Calculated properties

cubic potassium lithium silicide (K7LiSi8) (space group Pa-3, #205) was studied in r2SCAN meta-GGA, where its average K Bader charge equals 0.76 e, its average Li Bader charge equals 0.86 e and its average Si Bader charge equals -0.78 e.
orthorhombic yttrium tungsten oxide (Y2W2O9) (space group Pbcn, #60) was studied in r2SCAN meta-GGA, where its average Y Bader charge equals 2.25 e, its average W Bader charge equals 3.10 e and its average O Bader charge equals -1.19 e.